Simulation summary

| formula | system | functional | remark | result |
|---|---|---|---|---|
| Si(100)-(2×1) passivated with one H per dimer atom (two per dimer) | etch step (*Si)SiF3 + HF(g) + NH3(g) → *SiH + NH3(g) + SiF4(g) (HF breaking the last Si-Si back bond, with NH3 as the proton's relay; once the site has reacted with 2 HF), cell area 1.18 nm² | rev-vdW-DF2//r2SCAN+rVV10 | not checked against measurements | total binding energy of the two co-adsorbed molecules before reaction (negative if bound) -0.92 eV; energy of reaction between the separated reactants and the separated products -1.37 eV; energy of the adsorbed products relative to the separated reactants, before desorption -1.78 eV; co-desorption energy of the two gaseous products 0.40 eV |
| β-Si3N4(0001) with 6.0 NH2 and 6.0 NH per nm² | etch step (*N)2(*NH)Ge(NH2) + HF(g) + H2O(g) → (*N)2(*NH)GeF + H2O(g) + NH3(g) (HF replacing NH2, with H2O as the proton's relay; Ge in place of the reacting Si atom), 1.50 nm² cell | HSE06-D3(BJ)//r2SCAN+rVV10 with a ωB97M-V cluster correction | not checked against measurements | total binding energy of the two coadsorbed reactants relative to the free molecules and surface (negative if bound) -1.23 eV; net energy change from isolated reactants to isolated products -0.57 eV; reaction energy ΔEr (free reactants to adsorbed products, desorption excluded) -1.28 eV; energy to remove the two co-adsorbed product molecules to the gas phase 0.72 eV |
| α-cristobalite SiO2(101) slab terminated by 4.9 single Si–OH groups per nm² of surface | etch step (*NH)(*O)2SiF + HF(g) + H2O(g) → (*NH)(*O)SiF2 + *OH + H2O(g) (HF breaking the Si-O back bond, with H2O as the proton's relay; NH in place of one of the site's O neighbours), in-plane cell area of 1.63 nm² | r2SCAN+rVV10 | not checked against measurements | total binding energy of the two coadsorbed reactants relative to the free molecules and surface (negative if bound) -1.28 eV; net energy change from isolated reactants to isolated products 0.15 eV; E(separated products) − E(separated reactants) at the best site found -0.42 eV; reaction energy ΔEr (free reactants to adsorbed products, desorption excluded) -0.58 eV |
| Si0.5Ge0.5(100)-(2×1), with one H on each dimer atom | etch step (*Ge)2SiF2 + HF(g) + H2O(g) → (*Ge)SiF3 + *GeH + H2O(g) (HF breaking the Si-Ge back bond, with H2O as the proton's relay; once the site has reacted with 1 HF), at a site where one Si atom starts bonded to F at 1.60, F at 1.60, Ge at 2.37, Ge at 2.37 Å, 1.22 nm² cell | RPBE//r2SCAN+rVV10 | not checked against measurements; one random arrangement of the alloy | total binding energy of the two co-adsorbed molecules before reaction (negative if bound) -0.11 eV; energy of reaction between the separated reactants and the separated products -0.64 eV; energy of the adsorbed products relative to the separated reactants, before desorption -0.41 eV; desorption energy of the volatile product -0.23 eV |
| slab of Ge(111) whose top-layer atoms are each capped with one H | etch step (*Ge)3GeH + HF(g) + NH3(g) → (*Ge)3GeF + H2(g) + NH3(g) (HF replacing H, with NH3 as the proton's relay), in-plane cell area of 1.25 nm² | r2SCAN+rVV10 | not checked against measurements | total binding energy of the two coadsorbed reactants relative to the free molecules and surface (negative if bound) -0.90 eV; net energy change from isolated reactants to isolated products -0.40 eV; reaction energy ΔEr (free reactants to adsorbed products, desorption excluded) -0.65 eV; energy to remove the two co-adsorbed product molecules to the gas phase 0.25 eV |
| fluorinated rutile SnO2(110), with 4.7 terminal F and 4.7 bridging F per nm² | etch step *SnF + *O + HF(g) + HF(g) → *SnF-F + *O-H + HF(g) (HF splitting its H-F bond over SnF and O, with a second HF as the proton's relay), in-plane cell area of 1.29 nm² | HSE06-D3(BJ)//r2SCAN+rVV10 | not checked against measurements; sensitive to the slab's thickness | total binding energy of the two coadsorbed reactants relative to the free molecules and surface (negative if bound) -0.77 eV |
| aminated m-HfO2(001) with 3.8 bridging NH2 and 3.8 bridging OH per nm² | etch step *Hf + *OH + HF(g) + H2O(g) → *Hf-F + H2O(g) + H2O(g) (HF turning OH into H2O, with H2O as the proton's relay), cell area 1.06 nm² | RPBE//r2SCAN+rVV10 | not checked against measurements; the surface is metastable, as it has a lower form | total binding energy of the two co-adsorbed molecules before reaction (negative if bound) -0.22 eV |